With optB86b-vdW, we obtain for a neutral Zr-site vacancy (site 2 of 2) in C2 Se1 Sn1 Zr4 [P-6m2] (32-atom cell) (remark: doubtful) a density of states within about 0.4 eV of the Fermi energy of 0.296 states/eV per atom.

Calculations on In substituting for Sn in NiAs-type SnCu (12.5% In) with HISS yield a density of states within about 0.4 eV of the Fermi energy of 0.276 states/eV per atom.

With GGA-PBEsol, we obtain for a neutral Sn-site vacancy (site 1 of 3) in Nb6 Sn6 Sr1 [P6/mmm] (26-atom cell) a density of states within about 0.4 eV of the Fermi energy of 0.763 states/eV per atom.

With r²SCAN, we obtain for neutral Co on the vanadium site in Co2 Ga3 V1 [P4/mmm] (24-atom cell) (remark: doubtful) a density of states within about 0.4 eV of the Fermi energy of 0.535 states/eV per atom, a spin polarization ratio near the Fermi energy of 10.08 %, a net spin magnetic moment per cell of 7.189 Bohr magnetons and a maximum site-projected spin moment of 1.641 Bohr magnetons.

With r²SCAN, we obtain for Ag substituting for vanadium in L10 VRh (1 in 16) a density of states within about 0.4 eV of the Fermi energy of 1.034 states/eV per atom.

Calculations on Si substituting for Ga (6-fold site) in Ca3 Cu2 Ga9 [Immm] (11.1% Si) with TM yield a density of states within about 0.4 eV of the Fermi energy of 0.314 states/eV per atom.

Calculations on a neutral Sc-site vacancy (next to 2 Co and 6 Ru) in Co1 Ru5 Sc6 [Immm] (24-atom cell) with AM05 yield a density of states within about 0.4 eV of the Fermi energy of 1.103 states/eV per atom.

With r²SCAN-L, we obtain for N substituting for S in AuAg2S2 [I4/mmm] (1 in 10) a density of states within about 0.4 eV of the Fermi energy of 0.270 states/eV per atom.

Calculations on Ti substituting for Nb (site 3 of 5) in Nb12 Sb3 Ta1 [Pmmm] (8.33% Ti) with HSE yield a density of states within about 0.4 eV of the Fermi energy of 0.635 states/eV per atom.

With vdW-DF-cx, we obtain for a neutral Se-on-Pt antisite (site 3 of 4) in Pt2Se3Te [P3m1] (36-atom cell) a density of states within about 0.4 eV of the Fermi energy of 0.308 states/eV per atom.

Calculations on Ge2 Hf3 Ni1 [Pnma] with HSE yield a density of states within about 0.4 eV of the Fermi energy of 0.402 states/eV per atom.

With WC, we obtain for Nb1 Rh1 [P4/mmm] a density of states within about 0.4 eV of the Fermi energy of 0.882 states/eV per atom.

Calculations on Al3 Cu1 Pt4 Sr2 [P-4m2] with LDA yield a density of states within about 0.4 eV of the Fermi energy of 0.446 states/eV per atom.

Calculations on C1 Se5 Y6 [C2/m] with r²SCAN yield a density of states within about 0.4 eV of the Fermi energy of 0.394 states/eV per atom.

With HSE, we obtain for P substituting for Se in In3Se2 [R-3m] (1 in 14) a density of states within about 0.4 eV of the Fermi energy of 0.229 states/eV per atom.

With HSE, we obtain for Mo1 Ta3 W12 [C2/m] a density of states within about 0.4 eV of the Fermi energy of 0.311 states/eV per atom.